Simulation summary

Formula	System	Theory	Remark	Result
acetylacetonate complex Rh(acac)(CO)<sub>2</sub>* splitting into Rh(acac)(CO)* and CO* on Rh(211) precovered to 4.5 Si per nm²	1.78 nm² cell, acac: acetylacetonate	r²SCAN+rVV10//rev-vdW-DF2	the same calculation in rev-vdW-DF2 missed its lab check on clean surfaces' barriers; the slab's lower magnetic state isn't used	activation barrier relative to the adsorbed reactant 0.80 eV; TS energy vs. gas-phase reactant -3.53 eV
reaction Ni(CH2CHCH2)(Cp)* → Ni(CH2CHCH)(Cp)* + H* on Al/Ni-terminated NiAl(110) precovered with 2.1 CH3CH(CH2)CH3 per nm²	0.94 nm² cell	RPBE//rev-vdW-DF2	the reactant is unbound in this method, so this means little	activation barrier relative to the adsorbed reactant 1.50 eV
reaction Ti(CH3)2Cp2* → Ti(CH3)Cp2* + CH3* on Si/Ti-terminated C54-TiSi2(131) (axes a < b < c)	-	rev-vdW-DF2	this method missed its lab check; the barrier may be too low, as DFT didn't follow the whole path	activation barrier relative to the adsorbed reactant 0.45 eV; TS energy vs. gas-phase reactant -1.42 eV
the reaction Hdmap* → dmap* + H* on Al/Cu-terminated θ-CuAl2(101)	Hdmap: 1-dimethylamino-2-propanol, dmap: 1-dimethylamino-2-propoxide	rev-vdW-DF2	this method missed its lab check	activation barrier relative to the adsorbed reactant 0.34 eV; TS energy vs. gas-phase reactant -1.09 eV
reaction IrCp(CO)2* → IrCp(CO)* + CO* on Ir(111) precovered with 5.6 CO per nm²	1.61 nm² cell	RPBE//rev-vdW-DF2	an adsorbate's ring lies on the surface, and has nearly left its metal; the reactant is unbound in this method, so this means little	activation barrier relative to the adsorbed reactant 0.24 eV
CH<sub>3</sub>C(CH<sub>2</sub>)<sub>2</sub>NH<sub>2</sub>* dissociation to CH<sub>3</sub>C(CH)(CH<sub>2</sub>)NH<sub>2</sub>* + H* at the (111) surface of platinum	-	rev-vdW-DF2	this method missed its lab check	activation barrier relative to the adsorbed reactant 1.27 eV
the reaction cyclo[CH2CH2CH2CH2CH2CH2CH2CH2]* → cyclo[CH2CH2CH2CH2CH2CH2CH2CH]* + H* on Al/Cu-terminated η2-CuAl(001) (axes b < c < a)	-	r²SCAN+rVV10//rev-vdW-DF2	the same calculation in rev-vdW-DF2 missed its lab check	activation barrier relative to the adsorbed reactant 1.50 eV; TS energy vs. gas-phase reactant 0.89 eV
breakdown of Mo(CH2CHCH2)(CO)2 already adsorbed on molybdenum (111) into Mo(CO)2* and CH2CHCH2*	-	rev-vdW-DF2	this method missed its lab check; the barrier may be far too high, as the path may not begin at the reactant's lowest pose	activation barrier relative to the adsorbed reactant 0.73 eV
N(CH<sub>3</sub>)<sub>2</sub>* + SiF<sub>3</sub>* formation from SiF<sub>3</sub>N(CH<sub>3</sub>)<sub>2</sub>* on the (210) plane of HfSi with a terminating Si layer (unit cell edges b < c < a)	-	optB88-vdW//rev-vdW-DF2	the same calculation in rev-vdW-DF2 missed its lab check; DFT didn't follow the whole path	activation barrier relative to the adsorbed reactant 0.45 eV; TS energy vs. gas-phase reactant -0.56 eV
surface reaction AlH(CH<sub>3</sub>)<sub>2</sub>F_ads → Al(CH<sub>3</sub>)<sub>2</sub>F_ads + H_ads on RuAl(110), Al/Ru termination	-	r²SCAN+rVV10//rev-vdW-DF2	the same calculation in rev-vdW-DF2 missed its lab check; the saddle has no imaginary mode on a rigid slab; the saddle is mainly another motion than the bond's breaking; the slab's lower magnetic state isn't used	activation barrier relative to the adsorbed reactant 0.01 eV
the reaction CH2CH* → C2H2* + H* on Si-terminated ZrSi2(021) (axes c < a < b)	-	r²SCAN+rVV10//rev-vdW-DF2	the same calculation in rev-vdW-DF2 missed its lab check	activation barrier relative to the adsorbed reactant 0.96 eV
RuOF4(ads) → RuF4(ads) + O(ads) on Ru(0001) at a NH precoverage of 7.9 nm⁻²	periodic surface cell of 1.02 square nanometres	r²SCAN+rVV10//rev-vdW-DF2	the same calculation in rev-vdW-DF2 missed its lab check on clean surfaces' barriers; the layer rearranges into a higher form than its reference, and a lower one may exist	activation barrier relative to the adsorbed reactant 0.66 eV; TS energy vs. gas-phase reactant -4.56 eV; E<sub>TS</sub>(covered) − E<sub>TS</sub>(clean), both relative to the gas phase 0.82 eV
SiH<sub>4</sub>* dissociation to SiH<sub>3</sub>* + H* on the Ni/Si termination of NiSi(111), EtCp-precovered at 1.9 nm⁻²	1.54 nm² cell	rev-vdW-DF2	this method missed its lab check on clean surfaces' barriers; an adsorbed state may be short-lived; the saddle has no imaginary mode on a rigid slab	activation barrier relative to the adsorbed reactant 0.19 eV
F atom transfer from adsorbed SiFN(CH<sub>3</sub>)<sub>2</sub> to the Si-terminated Mo<sub>5</sub>Si<sub>3</sub>(110) surface, leaving SiN(CH<sub>3</sub>)<sub>2</sub>*	-	rev-vdW-DF2	this method missed its lab check	activation barrier relative to the adsorbed reactant 0.70 eV
Hf(HF)NF* fragmentation step giving HfNF* + HF* on a HfN(100) slab with an Hf/N mixed termination	-	RPBE//rev-vdW-DF2	freeing the products takes more than this barrier; a reactant or product has no intact minimum	activation barrier relative to the adsorbed reactant 0.26 eV
Cl loss from SiCl<sub>4</sub>* to give SiCl<sub>3</sub>* and Cl* on the Si-terminated (112) facet of tetragonal-phase MoSi<sub>2</sub> already carrying 6.5 Br adatoms per nm²	1.24 nm² cell	rev-vdW-DF2	this method missed its lab check on clean surfaces' barriers; the surface itself rearranges; the layer has a lower arrangement that the search missed; the layer rearranges into a higher form than its reference, and a lower one may exist	activation barrier relative to the adsorbed reactant 1.82 eV